a-In-Sn-O (In:Sn = 9:1) containing an H_i defect was studied in r2SCAN (remark: a learned potential made the glass; the activation energy is too high, to judge by measurements on In-Ga-Zn oxides), where its SD across samples of the long-range migration barrier (from the deepest site), charge +1 equals 0.12 eV.

Within DD-PBE0, interstitial H in amorphous In-Ti oxide (In:Ti = 5:1) (remark: a learned potential made the glass; the activation energy is too high, to judge by measurements on In-Ga-Zn oxides) is found to have a SD across samples of the long-range migration barrier (from the deepest site), charge +1 of 0.16 eV.